Relaxed structures from a DFT study of the C vacancy at the C core of the 90° Shockley partial in SiC (F-43m)

They can include metastable forms and reference structures, such as a clean host or a free molecule. Learned potentials proposed many of the starting structures, and made any amorphous part.

The defect in the dipole's cell (C287Si288, charge +1, net moment 1 μB), relaxed in r2SCAN:
575
Lattice="15.0888 -15.1411 0.0158 16.9147 15.1411 -0.0209 0 0 12.3218" pbc="T T T"
C 15.705 -12.925 0.025
Si 17.456 -12.287 0.02
C 12.054 -10.41 0.023
C 17.392 -10.4 0.01
Si 13.838 -9.774 0.017
C 8.445 -7.881 0.023
C 13.823 -7.88 0.01
Si 10.243 -7.235 0.009
Si 6.6 -4.695 0.016
C 27.799 -2.872 0.04
C 6.523 -2.804 0.011
Si 24.414 -2.44 0.044
Si 2.868 -2.196 0.021
C 2.607 -0.309 0.043
C 29.28 -0.325 0.027
Si 0.802 0.324 0.023
Si 6.049 0.359 0.021
C 27.258 2.182 0.034
Si 29.045 2.836 0.016
C 18.157 4.734 -0.007
C 23.563 4.663 0.029
C 12.867 4.77 -0.004
Si 25.358 5.335 0.017
Si 14.629 5.383 -0.006
Si 19.953 5.353 0
C 14.632 7.263 0.001
C 19.968 7.251 0.002
Si 11.098 7.854 0.007
Si 16.398 7.892 -0.002
Si 21.757 7.885 0.009
C 11.065 9.729 0.028
C 16.356 9.78 0.001
C 21.73 9.787 0.002
Si 12.808 10.381 0.015
Si 18.123 10.411 -0.001
C 18.021 12.3 -0.002
Si 14.441 12.926 0.011
Si 27.445 0.291 0.055
Si 10.918 0.502 0.133
Si 23.556 2.735 0.065
Si 8.817 0.504 1.164
C 9.411 -2.731 1.449
C 22.379 -0.425 1.438
C 20.03 -10.37 1.529
C 16.491 -7.883 1.544
C 21.773 -7.885 1.527
Si 18.261 -7.254 1.538
Si 23.542 -7.299 1.537
C 18.293 -5.37 1.534
C 23.529 -5.443 1.536
C 12.97 -5.346 1.547
Si 20.066 -4.761 1.532
Si 9.368 -4.658 1.511
Si 14.776 -4.725 1.541
C 20.167 -2.873 1.52
C 14.888 -2.832 1.54
Si 21.948 -2.293 1.532
Si 16.706 -2.201 1.527
Si 11.341 -2.148 1.523
C 16.963 -0.315 1.513
Si 18.796 0.311 1.48
Si 30.164 0.322 1.548
C 3.259 2.228 1.541
C 13.652 2.225 1.532
C 18.977 2.199 1.513
C 8.451 2.318 1.463
Si 20.81 2.798 1.518
Si 4.982 2.9 1.519
Si 10.202 2.947 1.518
Si 15.429 2.854 1.53
C 15.497 4.742 1.533
C 20.856 4.702 1.534
C 10.22 4.798 1.529
Si 6.696 5.396 1.502
Si 11.988 5.386 1.534
Si 17.276 5.371 1.533
C 11.984 7.254 1.543
C 17.289 7.262 1.538
Si 13.743 7.883 1.54
Si 19.07 7.892 1.54
C 13.702 9.764 1.545
C 19.037 9.788 1.54
Si 15.455 10.404 1.541
Si 20.819 10.43 1.54
C 15.355 12.29 1.539
Si 17.099 12.934 1.537
C 16.876 14.825 1.535
C 13.051 -12.926 1.571
Si 14.816 -12.291 1.566
C 14.739 -10.402 1.557
Si 11.143 -9.788 1.565
Si 16.507 -9.77 1.55
C 11.135 -7.877 1.554
Si 7.547 -7.229 1.565
Si 12.934 -7.246 1.551
C 7.55 -5.297 1.552
Si 25.264 -4.812 1.585
C 25.199 -2.901 1.641
C 3.82 -2.814 1.563
Si 26.91 -2.234 1.589
Si 5.607 -2.145 1.574
C 26.538 -0.382 1.586
C 5.333 -0.258 1.618
C 11.763 -0.296 1.584
Si 3.477 0.342 1.573
Si 13.507 0.332 1.55
C 24.458 2.073 1.627
Si 26.306 2.761 1.581
C 26.257 4.684 1.556
Si 22.663 5.32 1.565
C 22.672 7.245 1.55
Si 24.269 0.179 1.934
C 9.095 -0.275 2.892
Si 8.602 -2.102 3.022
C 19.619 -0.337 3.018
Si 21.447 0.259 2.966
Si 7.579 2.944 3.012
C 7.58 4.8 3.036
C 15.713 -12.924 3.104
Si 17.465 -12.287 3.101
C 12.061 -10.406 3.103
C 17.395 -10.402 3.09
Si 13.842 -9.771 3.097
Si 19.15 -9.763 3.08
C 8.445 -7.88 3.103
C 13.828 -7.878 3.089
C 19.131 -7.89 3.077
Si 15.611 -7.251 3.084
Si 20.893 -7.28 3.071
Si 10.24 -7.223 3.09
C 15.65 -5.361 3.079
C 20.903 -5.42 3.072
C 10.259 -5.297 3.074
Si 22.665 -4.854 3.081
Si 12.084 -4.698 3.086
Si 17.435 -4.733 3.073
Si 6.652 -4.636 3.098
C 22.681 -3.028 3.076
C 27.824 -2.879 3.101
C 12.169 -2.801 3.092
C 17.549 -2.844 3.065
C 6.644 -2.669 3.096
Si 2.862 -2.198 3.098
Si 14.03 -2.186 3.081
Si 19.343 -2.223 3.055
C 2.618 -0.307 3.098
C 14.309 -0.303 3.1
C 29.316 -0.321 3.072
Si 0.819 0.325 3.088
Si 10.869 0.349 3.086
Si 16.118 0.328 3.069
Si 27.479 0.301 3.072
C 21.693 2.145 3.069
C 11.018 2.24 3.053
C 16.293 2.216 3.065
C 27.27 2.192 3.106
C 5.822 2.35 3.071
Si 18.094 2.843 3.057
Si 29.051 2.842 3.09
Si 12.792 2.859 3.066
C 12.846 4.742 3.072
C 18.163 4.737 3.068
C 23.564 4.661 3.119
Si 25.362 5.336 3.098
Si 9.342 5.399 3.064
Si 14.618 5.369 3.072
Si 19.961 5.357 3.073
C 9.335 7.256 3.068
C 14.625 7.253 3.077
C 19.978 7.263 3.078
Si 11.098 7.863 3.08
Si 16.393 7.887 3.077
Si 21.773 7.903 3.085
C 11.073 9.735 3.095
C 16.353 9.776 3.079
C 21.761 9.827 3.079
Si 12.817 10.381 3.085
Si 18.12 10.409 3.079
C 18.017 12.298 3.076
Si 14.457 12.929 3.075
Si 6.011 0.498 3.22
Si 23.561 2.729 3.169
Si 24.349 -2.344 3.266
C 23.895 -0.525 3.776
Si 8.106 0.508 4.251
C 22.347 -0.502 4.386
C 8.439 2.319 4.547
Si 14.816 -12.294 4.647
C 14.738 -10.404 4.638
C 20.029 -10.366 4.629
Si 11.156 -9.769 4.642
Si 16.507 -9.772 4.631
C 11.143 -7.865 4.63
C 16.49 -7.885 4.625
C 21.777 -7.883 4.612
Si 18.259 -7.256 4.617
Si 23.545 -7.289 4.626
Si 7.545 -7.228 4.642
Si 12.939 -7.241 4.628
C 18.289 -5.375 4.614
C 23.544 -5.432 4.629
C 7.549 -5.299 4.637
C 12.974 -5.346 4.621
Si 20.06 -4.769 4.61
Si 9.365 -4.659 4.626
Si 14.778 -4.725 4.618
C 20.142 -2.892 4.603
C 3.802 -2.833 4.632
C 14.892 -2.836 4.613
C 9.404 -2.731 4.62
Si 21.91 -2.33 4.593
Si 26.968 -2.261 4.649
Si 16.706 -2.201 4.604
Si 5.572 -2.146 4.634
Si 11.299 -2.15 4.647
C 26.771 -0.369 4.615
C 16.964 -0.316 4.597
Si 13.444 0.344 4.636
Si 18.774 0.315 4.567
Si 30.177 0.319 4.617
C 3.252 2.228 4.631
C 13.641 2.226 4.61
C 18.964 2.204 4.595
Si 20.789 2.815 4.596
Si 4.978 2.906 4.623
Si 10.196 2.901 4.591
Si 15.427 2.851 4.604
C 15.494 4.74 4.611
C 20.848 4.715 4.614
C 26.285 4.722 4.637
C 10.216 4.769 4.598
Si 22.655 5.334 4.64
Si 6.698 5.396 4.588
Si 11.981 5.377 4.611
Si 17.276 5.368 4.61
C 11.98 7.249 4.618
C 17.287 7.259 4.616
C 22.668 7.253 4.628
Si 13.743 7.876 4.617
Si 19.069 7.887 4.618
C 13.705 9.754 4.62
C 19.032 9.781 4.618
Si 15.456 10.401 4.619
Si 20.812 10.421 4.619
C 15.36 12.291 4.617
Si 17.106 12.934 4.617
C 16.898 14.827 4.613
C 13.047 -12.929 4.652
Si 25.298 -4.825 4.668
C 25.286 -2.974 4.719
C 5.159 -0.284 4.688
C 11.583 -0.266 4.688
Si 3.414 0.334 4.658
C 24.576 2.137 4.741
Si 26.355 2.823 4.661
Si 25.031 0.263 4.985
C 7.824 -0.285 5.963
Si 21.508 0.264 6.013
C 17.539 -2.844 6.146
Si 19.333 -2.221 6.13
Si 8.319 -2.137 6.095
C 19.639 -0.339 6.076
Si 16.106 0.326 6.132
Si 27.581 0.271 6.142
C 16.286 2.214 6.144
C 21.696 2.158 6.118
C 5.873 2.254 6.148
C 11.075 2.347 6.146
Si 18.086 2.843 6.137
Si 7.588 2.93 6.1
Si 12.827 2.902 6.15
C 7.579 4.786 6.122
Si 9.344 5.382 6.138
C 9.339 7.237 6.144
C 15.71 -12.925 6.19
Si 17.459 -12.285 6.183
C 12.057 -10.409 6.185
C 17.395 -10.398 6.172
Si 13.84 -9.773 6.179
Si 19.148 -9.746 6.162
C 8.444 -7.877 6.184
C 13.824 -7.879 6.17
C 19.136 -7.871 6.158
Si 15.608 -7.252 6.165
Si 20.904 -7.26 6.152
Si 10.243 -7.234 6.17
C 15.645 -5.361 6.16
C 20.926 -5.385 6.153
C 10.273 -5.324 6.153
Si 22.696 -4.795 6.165
Si 6.599 -4.694 6.177
Si 12.092 -4.711 6.161
Si 17.43 -4.734 6.153
C 22.755 -2.906 6.161
C 27.843 -2.912 6.182
C 6.522 -2.804 6.172
C 12.198 -2.82 6.156
Si 2.87 -2.197 6.184
Si 14.037 -2.193 6.153
C 2.613 -0.31 6.209
C 14.305 -0.31 6.151
C 29.368 -0.334 6.168
Si 0.812 0.323 6.191
Si 6.048 0.359 6.183
C 27.273 2.164 6.197
Si 23.546 2.764 6.21
Si 29.05 2.838 6.179
C 18.157 4.734 6.151
C 23.553 4.684 6.186
C 12.867 4.771 6.153
Si 25.354 5.34 6.174
Si 14.629 5.383 6.154
Si 19.953 5.354 6.155
C 14.631 7.263 6.159
C 19.967 7.251 6.16
Si 11.102 7.848 6.165
Si 16.398 7.891 6.158
Si 21.756 7.886 6.167
C 11.08 9.711 6.189
C 16.355 9.778 6.161
C 21.729 9.787 6.161
Si 12.824 10.358 6.165
Si 18.123 10.41 6.16
C 18.022 12.299 6.161
Si 14.47 12.912 6.164
Si 24.523 -2.328 6.305
Si 10.919 0.501 6.293
C 25.065 -0.509 6.769
Si 8.817 0.503 7.325
C 26.579 -0.494 7.527
C 9.411 -2.731 7.61
C 22.151 -0.385 7.607
Si 18.761 0.312 7.636
C 8.451 2.316 7.623
C 13.051 -12.933 7.735
Si 14.815 -12.294 7.729
C 14.737 -10.405 7.718
C 20.029 -10.371 7.69
Si 11.133 -9.798 7.723
Si 16.506 -9.772 7.712
C 11.13 -7.883 7.714
C 16.489 -7.885 7.705
C 21.773 -7.889 7.688
Si 12.93 -7.25 7.711
Si 18.258 -7.255 7.698
Si 23.543 -7.306 7.696
Si 7.545 -7.227 7.725
C 23.539 -5.457 7.699
C 18.288 -5.372 7.693
C 7.549 -5.296 7.713
C 12.966 -5.35 7.707
Si 20.059 -4.76 7.689
Si 9.368 -4.658 7.672
Si 14.77 -4.727 7.701
C 20.141 -2.874 7.677
C 3.819 -2.815 7.727
C 14.879 -2.834 7.699
Si 21.908 -2.28 7.678
Si 26.96 -2.331 7.725
Si 16.694 -2.203 7.684
Si 5.606 -2.146 7.736
Si 11.342 -2.148 7.684
C 11.765 -0.297 7.744
C 16.942 -0.317 7.671
Si 3.476 0.341 7.74
Si 13.51 0.331 7.71
Si 30.167 0.316 7.713
C 3.259 2.226 7.705
C 13.653 2.224 7.692
C 18.965 2.199 7.673
Si 26.269 2.735 7.727
Si 20.792 2.807 7.674
Si 4.982 2.899 7.681
Si 10.202 2.944 7.679
Si 15.431 2.853 7.69
C 15.497 4.741 7.694
C 20.849 4.708 7.695
C 26.243 4.669 7.711
C 10.221 4.793 7.689
Si 22.653 5.331 7.722
Si 6.695 5.394 7.662
Si 11.989 5.38 7.694
Si 17.277 5.369 7.694
C 11.986 7.244 7.704
C 17.288 7.261 7.7
C 22.668 7.251 7.712
Si 13.744 7.876 7.703
Si 19.07 7.89 7.701
C 13.706 9.755 7.711
C 19.036 9.787 7.703
Si 15.457 10.398 7.705
Si 20.818 10.429 7.702
C 15.36 12.285 7.707
Si 17.103 12.931 7.704
C 16.877 14.822 7.708
Si 25.287 -4.854 7.761
C 25.262 -3.012 7.841
C 5.332 -0.259 7.781
C 24.377 2.104 7.805
Si 23.89 0.236 7.958
C 9.096 -0.276 9.053
Si 21.325 0.266 9.14
Si 19.147 -9.767 9.24
C 13.821 -7.886 9.25
C 19.127 -7.894 9.237
Si 15.605 -7.257 9.244
Si 20.888 -7.286 9.229
C 15.642 -5.366 9.239
C 20.894 -5.428 9.228
C 10.257 -5.301 9.234
Si 22.656 -4.867 9.224
Si 12.082 -4.701 9.247
Si 17.425 -4.738 9.232
C 22.659 -3.042 9.209
C 17.529 -2.849 9.225
Si 14.028 -2.188 9.244
Si 19.311 -2.227 9.212
Si 8.603 -2.103 9.183
C 19.544 -0.339 9.194
C 29.247 -0.334 9.219
Si 10.87 0.348 9.247
Si 16.117 0.325 9.237
Si 27.38 0.269 9.175
C 11.019 2.238 9.214
C 16.293 2.214 9.229
C 21.654 2.151 9.238
C 5.823 2.347 9.232
Si 18.093 2.84 9.224
Si 29.033 2.823 9.244
Si 7.579 2.941 9.173
Si 12.793 2.856 9.228
C 12.847 4.739 9.235
C 18.163 4.734 9.232
C 7.579 4.796 9.197
Si 9.342 5.391 9.224
Si 14.618 5.367 9.236
Si 19.959 5.356 9.239
C 9.336 7.244 9.228
C 14.624 7.252 9.243
C 19.977 7.262 9.241
Si 11.104 7.838 9.249
Si 16.393 7.886 9.242
Si 21.772 7.903 9.249
C 16.351 9.775 9.246
C 21.761 9.827 9.242
Si 18.118 10.407 9.244
C 18.014 12.297 9.243
Si 14.452 12.918 9.241
C 15.71 -12.927 9.268
Si 17.463 -12.289 9.263
C 12.047 -10.421 9.262
C 17.392 -10.405 9.251
Si 13.834 -9.781 9.256
C 8.442 -7.884 9.263
Si 10.237 -7.228 9.25
Si 6.651 -4.636 9.26
C 27.829 -2.895 9.281
C 12.168 -2.803 9.254
C 6.644 -2.67 9.258
Si 2.86 -2.199 9.263
C 2.612 -0.308 9.265
C 14.308 -0.305 9.265
Si 0.808 0.323 9.26
C 27.236 2.162 9.251
Si 23.509 2.762 9.317
C 23.546 4.677 9.287
Si 25.352 5.331 9.254
C 11.085 9.694 9.27
Si 12.819 10.361 9.257
Si 24.336 -2.377 9.35
Si 6.012 0.497 9.382
C 23.803 -0.555 9.76
Si 8.108 0.507 10.412
C 22.303 -0.525 10.502
Si 21.876 -2.352 10.716
C 8.44 2.318 10.708
Si 6.696 5.39 10.747
C 13.03 -12.935 10.809
Si 14.805 -12.3 10.805
C 14.731 -10.41 10.798
C 20.027 -10.369 10.789
Si 11.15 -9.779 10.802
Si 16.501 -9.777 10.791
C 11.138 -7.873 10.79
C 16.484 -7.89 10.785
C 21.772 -7.89 10.77
Si 18.253 -7.261 10.777
Si 23.541 -7.302 10.78
Si 7.545 -7.231 10.804
Si 12.935 -7.246 10.789
C 12.972 -5.35 10.782
C 18.279 -5.381 10.772
C 23.533 -5.446 10.779
C 7.549 -5.301 10.799
Si 25.286 -4.854 10.814
Si 20.046 -4.78 10.763
Si 9.365 -4.661 10.787
Si 14.775 -4.728 10.78
C 25.255 -2.984 10.839
C 20.118 -2.902 10.752
C 3.802 -2.833 10.794
C 14.89 -2.838 10.778
C 9.404 -2.733 10.781
Si 26.938 -2.271 10.811
Si 11.299 -2.151 10.809
Si 16.703 -2.204 10.772
Si 5.572 -2.146 10.796
C 26.663 -0.377 10.8
C 5.159 -0.284 10.849
C 16.959 -0.318 10.775
Si 3.414 0.333 10.819
Si 13.445 0.343 10.801
Si 18.766 0.312 10.756
Si 30.111 0.314 10.785
C 3.252 2.226 10.792
C 13.641 2.225 10.773
C 18.96 2.201 10.769
Si 15.427 2.85 10.769
Si 20.782 2.812 10.773
Si 26.346 2.811 10.817
Si 4.978 2.904 10.784
Si 10.196 2.899 10.753
C 15.494 4.739 10.774
C 20.846 4.712 10.784
C 26.273 4.707 10.793
C 10.216 4.767 10.761
Si 22.651 5.335 10.812
Si 11.983 5.371 10.778
Si 17.276 5.367 10.774
C 11.982 7.241 10.789
C 17.288 7.257 10.779
C 22.667 7.252 10.795
Si 13.741 7.876 10.786
Si 19.069 7.886 10.782
C 13.7 9.759 10.797
C 19.033 9.78 10.781
Si 15.452 10.404 10.787
Si 20.813 10.42 10.781
C 15.347 12.296 10.789
Si 17.095 12.935 10.783
C 16.857 14.826 10.776
C 11.583 -0.267 10.851
Si 24.915 0.261 10.884
C 24.546 2.116 10.88
C 7.825 -0.285 12.124
Si 21.598 0.237 12.188
Si 19.144 -9.75 12.322
C 19.129 -7.878 12.318
Si 15.608 -7.253 12.326
Si 20.896 -7.273 12.311
C 15.646 -5.361 12.322
C 20.906 -5.402 12.308
C 10.273 -5.325 12.314
Si 22.67 -4.837 12.312
Si 12.092 -4.711 12.323
Si 17.432 -4.735 12.315
C 22.689 -2.958 12.29
C 12.199 -2.82 12.319
C 17.548 -2.844 12.311
Si 14.039 -2.194 12.318
Si 19.347 -2.225 12.297
Si 8.319 -2.138 12.256
C 14.306 -0.31 12.318
C 19.69 -0.345 12.254
Si 16.107 0.326 12.304
C 21.716 2.139 12.287
C 16.286 2.215 12.31
C 5.874 2.254 12.308
C 11.074 2.348 12.308
Si 18.087 2.843 12.306
Si 7.588 2.93 12.26
Si 12.826 2.902 12.313
C 7.578 4.787 12.283
Si 9.343 5.383 12.3
C 9.336 7.241 12.306
